Computed values

## FeS, Li at the Fe position in a sheet, 25% Li
r2SCAN meta-GGA results
remark: doubtful
E_vac − EF: 5.0 eV

## 4H hexagonal Ag, (0001) surface, 11.7 Å film
DFT (PBEsol) results
surface energy γ: 1.0 J m-2
lab value: Ag (Fm-3m): mean surface energy 1.13 J/m²

## InSb, Pb at the In position, 1 in 16
RPBE results
remark: doubtful: it includes the strain energy of another functional's geometry
energy of substitution: 0.6 eV

## rhombohedral Al4P3As (R3m), Se at the P position (site 2 of 3), 1 in 12
DFT-LDA results
remark: doubtful
total spin magnetic moment of the cell: 0.173 μ_B
maximum local spin moment: 0.004 μ_B

## monoclinic ZnHgB4C2Si2 (Pm)
SCAN results
calculated E_gap: 0.0 eV

## NbSiAs (P4/nmm), Cu substituting for Si, 1 in 8
r2SCAN meta-GGA results
near-Fermi-level density of states (DOS, window half-width ≈ 0.4 eV): 0.310 states/eV per atom

## trigonal HfZr2N3 (P-3m1), (10-10) surface, 5.5 Å film
DFT (PBEsol) results
surface energy γ: 2.9 J m-2

## NaHfGa8 (C2/m), (010) surface, 4.5 Å film
DFT (PBEsol) results
surface energy γ: 0.7 J m-2

## fluorite-type CoSi2 (Fm-3m), neutral Si vacancy defect, 24-atom cell, Co-rich
r2SCAN meta-GGA results
defect formation enthalpy ΔHf: 2.1 eV

## tetragonal Li2MnF6 (P4_2/mnm), neutral F vacancy defect (site 2 of 2), 36-atom cell
TPSS results
remark: doubtful
total spin magnetic moment of the cell: 5 μ_B
maximum local spin moment: 3.557 μ_B

## monoclinic CdV2O6 (C2/m), (010) surface, 5.4 Å film
DFT (PBEsol) results
electron affinity (EA): 4.9 eV

## orthorhombic Ga2AlAs3 (Cmc2_1), (110) surface, 11.8 Å film
DFT (PBEsol) results
electron affinity (EA): 3.9 eV

## rhombohedral MgS2 (R-3m), (11-20) surface, 3.9 Å film
rVV10 results
remark: doubtful: it includes the strain energy of another functional's geometry
surface energy γ: 0.6 J m-2

## orthorhombic Pd4Ni2Ge3 (Amm2), Li at the Pd position (site 3 of 3), 25% Li
DFT (PBEsol) results
near-Fermi-level density of states (DOS, window half-width ≈ 0.4 eV): 0.224 states/eV per atom

## trigonal HgZn2Te3 (P3m1)
PET-OMat-S+D3(BJ) (machine-learned potential) results
remark: without LO-TO splitting
highest-frequency Γ mode without LO–TO splitting: 186 cm⁻¹

## orthorhombic CdP2, (010) surface, 5.5 Å film
r2SCAN meta-GGA results
surface energy γ: 0.8 J m-2

## tetragonal HfSiO4 (I4_1/amd), neutral antisite Si on the Hf sublattice, 36-atom cell
HSE06+D3(BJ)-ATM results
calculated maximum bandgap in the neighbourhood of the Fermi energy: 4.950 eV
calculated energy gap between occupied and unoccupied states: 4.950 eV
lab value: undoped HfSiO4 (amorphous): band gap 6.0 eV

## tetragonal ZrHfSe4 (I-4m2), (100) surface, 10.5 Å film
HSE06 hybrid DFT results
VBM depth below vacuum: 6.2 eV

## rhombohedral InAlS3 (R3c)
DFT (PBEsol) results
density: 4.106 g/cm3
average nearest-neighbor distance: 2.420 Å
cell length a: 6.298 Å
lattice parameter c: 16.81 Å
avg. distance from In to its 6 NNs: 2.607 Å

## orthorhombic CrTaTe4 (Pmn2_1), 2D sheet, 2 layers
DFT-LDA results
near-Fermi-level density of states (DOS, window half-width ≈ 0.2 eV): 0.341 states/eV per atom
spin polarization near EF: -27.95 %
maximum local spin moment: 2.889 μ_B

## monoclinic Ge9SnSi2 (Cm)
DFT-LDA results
mixing energy relative to Ge3Si and Ge3Sn in the R3m structure: -1.872 meV/atom

## TaWCN (Pmm2)
DFT (PBE) results
near-Fermi-level density of states (DOS, window half-width ≈ 0.4 eV): 0.102 states/eV per atom
Voigt–Reuss–Hill shear modulus: 248.5 GPa
E_Hill: 603.5 GPa
Hill-averaged Poisson ratio: 0.214

## PbCdTe2 (R-3m)
DFT (PBE) results
single-crystal elastic constant C33: 62.29 GPa
single-crystal elastic constant C44: 21.64 GPa

## hexagonal Ti3Co3Si2Ge (P-6)
DFT (PBE) results
ΔHf: -0.7 eV atom⁻¹

## trigonal HgTiN2 (P3m1)
SevenNet-0 (machine-learned potential) results
volume: 15 Å^3/atom

## monoclinic Mo2Pt4NiSi5 (Pm), Ge at the Si position (site 5 of 5), 1 in 10
DFT (PBEsol) results
energy of substitution: 0.5 eV

## tetragonal perovskite SrHfO3, (100) surface, 11.6 Å film
DFT (PBE) results
average nearest-neighbor distance: 2.134 Å
film thickness (nucleus to nucleus): 10.63 Å
separation of the closest pair of atoms: 1.946 Å

## NbW3S7Se (P3m1), neutral S-on-W antisite (site 3 of 3), 36-atom cell, from the pure elements
PET-OMAD-S (machine-learned potential) results
remark: doubtful: it includes the strain energy of another functional's geometry
defect formation enthalpy ΔHf: 5.1 eV

## monoclinic Al4As2PSb (Pm)
DFT (PBE) results
cell length a: 5.785 Å
unit cell dimension b: 4.099 Å
lattice parameter c: 8.210 Å

## tetragonal PbPd2As2 (P4/nmm)
DFT (PBE) results
ΔHf: -0.2 eV atom⁻¹

## tetragonal GaAl4As5 (I-4)
MACE-MPA-0+D3(BJ) (machine-learned potential) results
softest optical mode frequency at q = 0 (negative if unstable): 102.9 cm⁻¹

## monoclinic Sc3Al2GaN6 (C2/m)
DFT (PBEsol) results
volume: 10 Å^3/atom